Formula, Space group, Theory, Largest persistent d-electron local moment in the paramagnet [μB], Largest instantaneous d-shell magnetic moment [μB]
MnSn2SbO8, Cmmm, PBEsol+DMFT, 3.922, 3.995
Sc3Ir2Co, P-3m1, PBEsol+DMFT, 0.392, 1.452